## Sr/Nb co-doped tetragonal ZrO2 (P42/nmc) with 3.12% Sr and 6.25% Nb on the cation sites, relaxed lattice parameters and positions (zero stress), one Zr29Nb2SrO64 SQS, no configurational averaging
r²SCAN+rVV10 results
mean Born dynamical charge of Nb: 6.10 e
mean Born dynamical charge of Zr: 5.47 e
mean Born dynamical charge of Sr: 2.57 e
mean Born dynamical charge of O: -2.71 e

## Mg-Nb co-doped m-HfO2 (P21/c), 3.12 cat% Mg and 6.25 cat% Nb, relaxed lattice parameters and positions (zero stress), one Hf29Nb2MgO64 SQS, no configurational averaging
r²SCAN+rVV10 results
mean Born dynamical charge of Nb: 6.16 e
mean Born dynamical charge of Hf: 5.16 e
mean Born dynamical charge of Mg: 2.39 e
mean Born dynamical charge of O: -2.57 e